When trigonal CoCuSn2 [P-3m1] is calculated with r²SCAN, the density of states within about 0.4 eV of the Fermi level is 0.587 states/eV per atom. When a (001) slab of monoclinic CoNiAl2 [P21] (d_slab = 4.6 Å) is calculated with vdW-DF2 (remark: doubtful: it includes the strain energy of another functional's geometry), the surface energy is 1.5 J/m2.